Simulation summary

Compound; System; Functional; Remark; Mean energy of the majority-spin Ge p level in the conduction band (above the valence band edge) [eV]; Bottom of the majority-spin Ge p level in the conduction band (above the valence band edge) [eV]; Top of the majority-spin Ge p level in the conduction band (above the valence band edge) [eV]; Filling of the majority-spin Ge p level in the conduction band [%]; Share on Ge of the majority-spin Ge p level in the conduction band [%]
P63mc phase of AlN incorporating 1.3×10²¹ Ge atoms per cm³ in place of 2.78% of its Al atoms; periodic array of neutral dopants, at the undoped r2SCAN lattice, no spin-orbit coupling; HSE06 on r²SCAN geometries; not checked against measurements; 6.60; 6.59; 6.64; 0.0; 29